* Mn$_2$SbAs in P$\bar{3}$m1, no. 164: r2SCAN theoretical density 6.51 g/cc, energy relative to competing phases 38 meV/atom, E$_{coh}$ per atom 3.27 eV per atom, D(E$_F$) 0.43 per eV per atom
* CrTiCl8 in F-43m: PBE E$_{form}$ -1.32 eV per atom